Al3As2GaPSb (Amm2, No. 38) was studied in r²SCAN, where its formation energy from the elements equals -0.49 eV per atom.

A neutral cadmium-on-tellurium antisite (Cd_Te) (next to 4 Cd and 2 Mg) in CdMgTe2 (C2/m, No. 12) (periodic cell with 48 atoms) was studied in PBEsol, where its average DOS within approximately ±0.4 eV of the Fermi level equals 0.120 states/eV per atom.